First-principles data

According to PBE, the (110) surface plane of NbRu$_2$Al (space group P4/mmm) (4.3 Å thick film) has a density of states within about 0.2 eV of the Fermi level of 0.907 states/eV per atom.

At the WC level, the (100) surface plane of D022 NbGa$_3$ (3.8 Å thick film) shows a density of states within about 0.2 eV of the Fermi level of 0.788 states/eV per atom.

At the PBE level, Ta$_2$VC$_3$ (space group P$\bar{3}$m1) shows a density of states within about 0.2 eV of the Fermi level of 0.408 states/eV per atom, a shear modulus (Hill average) of 205.8 GPa, a Young's modulus (Hill average) of 505.8 GPa, an elastic constant C11 of 575.6 GPa, an elastic constant C12 of 156.8 GPa and an elastic constant C13 of 200.3 GPa.

According to r2SCAN, the (100) surface plane of NbSiAs (space group P4/nmm) (13.9 Å thick film) has a density of states within about 0.2 eV of the Fermi level of 0.332 states/eV per atom.

According to PBE, the (101) surface plane of RhPb$_2$ (space group I4/mcm) (4.5 Å thick film) has a density of states within about 0.2 eV of the Fermi level of 0.838 states/eV per atom.

At the PBE level, the (001) surface plane of B31 NiSi (8.3 Å thick film) shows a density of states within about 0.2 eV of the Fermi level of 0.441 states/eV per atom.

According to PBE, the (10$\bar{1}$1) surface plane of Cu$_2$Al$_3$ (space group R$\bar{3}$m) (9.8 Å thick film) (remark: doubtful) has a density of states within about 0.2 eV of the Fermi level of 0.309 states/eV per atom.

According to PBEsol, the (010) surface plane of MnFeP$_2$ (space group Pmn2$_1$) (15.5 Å thick film) has a density of states within about 0.2 eV of the Fermi level of 0.749 states/eV per atom, a spin polarisation near the Fermi level of -31.14 % and a largest spin moment on one atom of 1.799 μB.

At the revPBE level, Cu (space group Fm-3m) shows a density of states within about 0.2 eV of the Fermi level of 0.295 states/eV per atom and a mean Fermi velocity of 11.04 10⁵ m/s.

According to revPBE, the (100) surface of SrSnP (space group P4/nmm) (8.6 Å film) has a density of states within about 0.2 eV of the Fermi level of 0.323 states/eV per atom.

At the LDA level, the (100) surface plane of face-centered tetragonal In (11.5 Å thick film) shows a density of states within about 0.2 eV of the Fermi level of 0.574 states/eV per atom.

According to LDA, the (001) surface of tetragonal LaC2 (space group I4/mmm) (9.8 Å film) has a density of states within about 0.2 eV of the Fermi level of 0.363 states/eV per atom.

At the PBE level, a (100) film of Pt2GeSi (about 8 Å thick ({110} on the underlying tetragonal axes), with Ta for the outermost Ge) shows a density of states within about 0.2 eV of the Fermi level of 0.437 states/eV per atom.

According to LDA, a 2D form of NbSSe (space group P6$_3$mc) (4-layer) has a density of states within about 0.2 eV of the Fermi level of 0.871 states/eV per atom.

According to PBE, the (001) surface plane of orthorhombic LaTiO$_3$ (8.3 Å thick film) has a density of states within about 0.2 eV of the Fermi level of 0.462 states/eV per atom.

According to PBEsol, the (100) surface plane of orthorhombic PtSi (11.2 Å thick film) has a density of states within about 0.2 eV of the Fermi level of 0.280 states/eV per atom.

At the LDA level, the (11$\bar{2}$0) surface plane of Ru$_2$PtNi (space group P3m1) (6.7 Å thick film) shows a density of states within about 0.2 eV of the Fermi level of 1.467 states/eV per atom.

According to r2SCAN, the (001) surface plane of α-ZrSi (10.6 Å thick film) has a density of states within about 0.2 eV of the Fermi level of 0.639 states/eV per atom.

At the WC level, hcp Rh (space group P63/mmc) shows a density of states within about 0.2 eV of the Fermi level of 1.605 states/eV per atom and a mean Fermi velocity of 4.133 10⁵ m/s.

At the PBEsol level, the (11-20) surface of NaMoO2 (space group R-3m) (8.5 Å film) shows a density of states within about 0.2 eV of the Fermi level of 0.368 states/eV per atom.

According to LDA (VWN), TiMo (space group Cmmm) has a density of states within about 0.2 eV of the Fermi level of 1.214 states/eV per atom and a mean Fermi velocity of 4.423 10⁵ m/s.

According to PBE, the (100) surface of MnFeNi2 (space group I-4m2) (7.1 Å film) has a density of states within about 0.2 eV of the Fermi level of 0.995 states/eV per atom, a spin polarisation near the Fermi level of -52.43 % and a largest spin moment on one atom of 3.852 μB.

At the r2SCAN level, the (110) surface of NiCu (space group C2/m) (4.7 Å film) shows a density of states within about 0.2 eV of the Fermi level of 0.809 states/eV per atom, a spin polarisation near the Fermi level of -52.74 % and a largest spin moment on one atom of 0.751 μB.

At the PBE+D3(BJ) level, a 2D form of BiTaS$_2$Se$_2$ (space group Cm) (2-layer) (remark: doubtful) shows a density of states within about 0.2 eV of the Fermi level of 0.261 states/eV per atom.